Simulation summary

rhombohedral AlLaO₃ (space group R-3c), oxygen-site nitrogen complexed with lanthanum-site calcium by PBE0 -> E(3+/4+) - E_VBM 0.97 eV, E(2+/3+) - E_VBM 1.78 eV, E(2-/1-) - E_VBM 2.58 eV
cubic BAs (space group F-43m), arsenic vacancy by HSE06 -> E(1-/0) - E_VBM 0.64 eV, E_CBM - E(1-/0) 1.19 eV, E(2-/1-) - E_VBM 1.07 eV, E_CBM - E(2-/1-) 0.76 eV, E(3-/2-) - E_VBM 1.76 eV, E_CBM - E(3-/2-) 0.07 eV
diamond (C), phosphorus on a lattice site complexed with arsenic on a lattice site by HSE06 -> E(1+/2+) - E_VBM 3.06 eV, E_CBM - E(1+/2+) 2.25 eV
alpha-Mo₃Bi₂O₁₂, bismuth self-interstitial by r²SCAN with HSE06 band edges (remark: further charges may be stable) -> E(1+/2+) - E_VBM 2.90 eV, E_CBM - E(1+/2+) 0.78 eV